Computed values

1. ruthenium cobalt nickel silicide RuCo2Ni2Si10 (R3m, #160), -3.6% biaxial strain in the (0001) plane: r2SCAN volume 12.6 Å³ per atom
2. Cu-Ir compound Cu2Ir (Cmcm, #63): MACE-MPA-0 (machine-learned potential) volume 12.9 Å³ per atom